First-principles data

| crystal | symmetry | case | method | remark | result |
|---|---|---|---|---|---|
| Al3InAs4 | P-43m, #215 | interstitial tungsten atom (W_i), atomically ordered alloy | DD-RSH-CAM | a lower state may be missing; this method missed its lab check on levels | zero-phonon line for hole capture in charge state 0 1.18 eV; lattice relaxation energy for hole capture by the 0 charge state 0.16 eV; mean energy of the phonons coupled to hole capture by a centre of charge 0 35 meV; lower bound on the Huang–Rhys factor S for hole capture in charge state 0 4.6; classical barrier for nonradiative hole capture in charge state 0 1.63 eV; PL band maximum ħω_max for radiative capture of a VBM hole in charge state 0 1.02 eV |
| anatase cell of 16 TiO2 units in which scandium replaces 1 of the titanium atoms and chlorine replaces 1 of the oxygen atoms | - | minimum-energy configuration among those sampled, fully optimized, Pm symmetry, axes as in undistorted anatase, ordered a ≤ b | r²SCAN+rVV10 | not checked against measurements | a 3.785 angstrom; unit cell parameter b 3.835 angstrom; unit cell parameter c 9.608 angstrom; volume per formula unit 34.86 Å3; maximum angular distortion of the unit cell from 90° 0.3 ° |
| non-crystalline HfO2 carrying 6.7 OH per nm² of surface | - | Zn atom (in C2H5Zn; bonded to C, and to 2 O of the surface) of the adsorbed product of the step O-H* + ZnEt2 → O-ZnEt* + C2H6, coverage 0.84 × 10¹⁴ cm⁻² | r²SCAN+rVV10 | one small patch, and a learned potential made the glass; the product may have lower forms | d(Zn–C) 1.94 angstrom; shortest adsorbate–surface Zn–O distance 1.95 angstrom; longest Zn–O(surf) bond length 2.00 angstrom; height above the topmost non-hydrogen atom of the adsorbate-free surface -0.3 angstrom |
| InF3(01-12) | - | ligand transfer F* + Al(C2H5)3 → C2H5* + AlF(C2H5)2, which hands C2H5 to a top In atom (originally bonded to 6 F), 1.17 nm² cell | ωB97M-V//r²SCAN+rVV10 | not checked against measurements | most strongly bound state energy found, relative to the isolated reactants -3.17 eV; ΔE_rxn from the most strongly bound state found to the separated products 2.60 eV |
| the reaction 9 Cu(acac)2(g) + 22 Al(CH3)3(g) → Cu9Al4(s) + 18 Al(acac)(CH3)2(g) + 30 CH3(g) | - | acac: acetylacetonate | ωB97M(2) with measured sublimation enthalpies and rev-vdW-DF2's formation energy of the solid | the same calculation in ωB97M-V missed its lab check | heat of reaction at 298 K (ΔH) 3.09 eV |
| amorphous indium gallium zinc oxide with an atomic ratio of In:Ga:Zn = 3:1:1 | - | O atom (bonded to 3 In and 1 Zn; 2.98 Å from the defect) at an O vacancy holding one H (charge +1; as H on metal; the missing O was bonded to 1 In and 2 Ga; nearest metals Ga at 1.9 Å, Ga at 2.2 Å, In at 2.8 Å, In at 3.4 Å and In at 3.5 Å) | LAK on r²SCAN geometries | such values missed their lab check; a learned potential made the glass | oxygen-17 quadrupolar coupling C_Q 3.53 MHz |
| *HCHO → *CH2 + *O over Rh(100) | - | - | harmonic transition-state theory on rev-vdW-DF2 | this method missed its lab check on barriers | log10 of the rate constant of the forward reaction in s⁻¹ at 200 °C 2.8; log10 of the rate constant of the forward reaction in s⁻¹ at 300 °C 4.7; log10 of the rate constant of the forward reaction in s⁻¹ at 400 °C 6.0; log10 of the reverse rate coefficient in s⁻¹ per surface site at 300 °C, for unit coverages of the reacting species 2.8; log10 of the reactive sticking probability at 300 °C -0.1 |
| titanium nitride | Fm-3m, #225 | gallium diffusion via vacancies, N-site substitutional–vacancy pair, vacancy also on the N site | RPBE on r²SCAN geometries | the same calculation in r2SCAN missed its lab check | extrinsic diffusion activation energy (fixed vacancy concentration) 2.52 eV |
| hydroxylated α-cristobalite SiO2(101) (single silanols, 4.9 OH/nm²) | - | those unreacted O-H bonds that were held in place (4 per cell) around the step O-H* + Mo(NMe2)4 → O-Mo(NMe2)3* + HNMe2, simulation cell of 1.6 nm² | finite-field PBEsol | not checked against measurements; each bond is taken as a local mode | sum of the infrared intensities of their stretching vibrations before the step, for light polarized along the surface normal 24 km/mol |
| bixbyite indium oxide | Ia-3, #206 | substitutional beryllium on the indium site (Be_In), +1 charge state, total spin 1, In site with 6 bonds to O averaging 2.19 Å, approximate point group C1 | r²SCAN on HSE06 geometries | a lower, rearranged state exists | combined contribution of all beryllium atoms to the net spin magnetisation -0.01 electrons; combined contribution of all indium atoms to the net spin magnetisation -0.05 electrons; combined contribution of all oxygen atoms to the net spin magnetisation 2.06 electrons |
| Cd–Se oxidation by H2O2(aq) in CdSe modeled as the Cd(OH)(H2O)2-SeH cluster | - | multistep oxidation in 1 M etchant with 3 extra explicit solvent waters | ωB97M-V/SMD//B3LYP-D4 | this method missed its lab check; probably too high, as this functional overestimates saddles with a long O-O bond; includes the metal's uptake of water; the metal may hold too few waters | G(TS2) − G(separated reactants) at 25 °C (TS2: Se–O formation, Cd–Se and O–O cleavage, H transfer) 109.1 kJ/mol |
| O dangling bond (backed by one Si) with added CH3 near the interface of SiO2 on the polar faces of 4H-SiC | - | 3.3 Å into a-SiO2 from interface 1, SiO2/4H-SiC(0001) (Si face) | TASK | one site in one model; a lower structure may be missing; the same calculation in HSE06 missed its lab check | Et − Ev (+2/0), 4H-SiC 0.26 eV |
| bare β-Si3N4(0001) | - | Co atom (bonded to 4 C and Co) of intact adsorbed dicobalt hexacarbonyl tert-butylacetylene, coverage 0.67 per nm² | r²SCAN on r²SCAN+rVV10 geometries | the surface is metastable, as it has a lower form; partly dissociated, with a bond stretched by over 18%; at best metastable, as a reacted form is lower; a bond of the surface opens | Bader atomic charge q(Co) in the electronic ground state 0.71 e; Bader charge on core-ionised Co, counting the hole's positive charge 0.52 e; number of electrons gained by the adsorbate on core-hole formation from Bader analysis, which overestimates the charge transfer 0.50 |
| alpha-alumina | R-3c, #167 | complex of substitutional carbon on the oxygen site and an interstitial hydrogen atom (C_O–H_i), spin magnetic moments of 0 and 1 μB in charge states +1 and 0, respectively | DD-r²SCAN | - | transition level ε(+1/0) measured from the VBM 3.41 eV; transition level ε(+1/0) measured down from the CBM 6.74 eV |
| hydroxylated hexagonal La2O3(0001) (10.0 OH/nm²) | - | surface O atom (bonded to H and 2 La, and to Al of the adsorbate; donating an H bond to O; 0.1 Å above the adsorbate-free surface's top heavy atom) beside the adsorbed product of the step O-AlMe2* + H2O → O-AlMe(OH)* + CH4 (earlier: AlMe3 monomer binds at O-H and loses Me as CH4), coverage 0.83 × 10¹⁴ cm⁻² | r²SCAN ΔSCF on r²SCAN+rVV10 geometries | its lab check passed, but had no case like this; one of several forms of this termination; the surface is metastable, as it has a lower form; the substrate's O line converged slowly; the product may have lower forms | initial-state component of the O 1s binding energy shift with respect to the substrate line 1.63 eV |
| inward transport of atomic boron at the PtSi (011) facet terminated by silicon | - | b<a<c axes, B at 1.3 atoms per nm², from the minimum-energy site in the 0–2.37 Å depth range to the minimum-energy site in the 2.37–4.73 Å depth range | RPBE on rescaled rev-vdW-DF2 geometries | not checked against measurements; a host atom moved far off its site | overall ΔE‡ (no ZPE correction) 1.25 eV |